* V_O filled by two H in amorphous In-Zn-O, In:Zn = 1:1, over 5 sampled electron-trap-capable sites, E<sub>C</sub> − E<sub>F</sub> = 0 eV: HSE06 (relaxed in HSE06) (remark: a learned potential made the glass; not checked against measurements) share of sites most stable in charge state +2 100 %
* O vacancy holding two H in amorphous In-Ga-Zn oxide (In:Ga:Zn = 1:3:2), over 7 sampled electron-trap-capable sites, E<sub>C</sub> − E<sub>F</sub> = 0 eV: HSE06 (relaxed in HSE06) (remark: a learned potential made the glass; not checked against measurements) share of sites most stable in charge state +2 100 %
* O vacancy holding two H in amorphous In-Ga-Zn oxide (In:Ga:Zn = 1:1:4), over 6 sampled electron-trap-capable sites, E<sub>C</sub> − E<sub>F</sub> = 0 eV: DFT (r2SCAN) (remark: a learned potential made the glass; not checked against measurements) share of sites most stable in charge state +2 100 %